Calculated properties

Q: What does ωB97M-V/SMD//B3LYP-D4 give for Zr-O bond breaking by HF(aq) in ZrO2 modeled as a Zr(OH)3-OZr(OH)3 cluster (1 further explicit water, [etchant] = 1 M, path with the metal binding the incoming group first) (remark: this method missed its lab check; no saddle was found, so a constrained structure stands in for it; includes the metal's uptake of water; the metal may hold too few waters; forms with a further bridge, which can be much lower, were left out)?
A: The ΔE_el of the Zr–O bond-breaking transition state TS3 vs. separated reactants is -76.2 kJ/mol.

Q: What does ωB97M-V/SMD//B3LYP-D4 give for Ge–Ge oxidation by H2SO5(aq) in the GeH(GeH3)(OH)-GeH3 cluster model of Ge (multi-step oxidation pathway, 3 extra explicit waters, 1 mol L⁻¹ pre-associated etchant) (remark: this method missed its lab check; probably too high, as this functional overestimates saddles with a long O-O bond)?
A: The electronic energy of the third transition state relative to the separated reactants (2 Ge-O bonds form, Ge-Ge breaks and O-O breaks) is 55.4 kJ/mol.